Q: What does HSE06 ΔSCF on r2SCAN+rVV10 geometries give for a C atom (bonded to 3 C and Hf; one of 2 alike) of intact adsorbed Hf(MeCp)2Me(OMe) on dried amorphous SiO₂ surface with strained, exposed Si and a free OH density of 1.4 nm⁻² (adsorbed at a surface density of 0.69 × 10¹⁴ per cm²) (remark: not checked against measurements; one small patch, and a learned potential made the glass; the surface is metastable, as it has a lower form)?
A: The core-level C 1s binding-energy shift (relative to C bonded to 3 C and Hf in gaseous Hf(MeCp)2Me(OMe)) is -0.25 eV.